## GaN, sodium substituting for gallium, charge 0, spin 1, about Cs symmetry, nucleus: Na with 4 N at 2.18 to 2.25 Å, part of the defect, 2.25 Å from the atom with the most spin
DFT-HSE06 results
quadrupole coupling eQVzz/h of ²³Na: -5.65 MHz
field-gradient asymmetry η: 0.60
net spin on the atom (in its Voronoi cell): 0.051 electrons
net s spin on the atom (in its PAW sphere): -0.002 electrons
net p spin on the atom (in its PAW sphere): 0.018 electrons